rVV10 gives a sheet of Hf5Se6Te4 (Cm) (2 layers) a work function of 5.00 eV.

r2SCAN+rVV10 gives a (010)-oriented surface of V₃C₂ (Cmcm) (slab thickness = 18.6 Å) a work function of 4.77 eV.

WC predicts that a (112̄0)-oriented surface of BaPdCuGa (R3m) (slab thickness = 8.7 Å) has a work function of 3.01 eV.

PBEsol predicts that a (001) film of Nb2VC2 (about 11 Å thick (on the ordered crystal's own axes), with Cr for the outermost V) has a work function of 3.81 eV.